Computed values

When tetragonal Y$_{4}$AlN$_{5}$ (yttrium aluminum nitride) [I4/mmm] is calculated with SevenNet-0 (machine-learned potential), the formation energy from the elements is -1.48 eV per atom.

We ran PET-OMat-S+D3(BJ) (machine-learned potential) on trigonal Ga$_{2}$TeSe [P3m1] and found that its average volume per atom is 27.1 Å3/atom.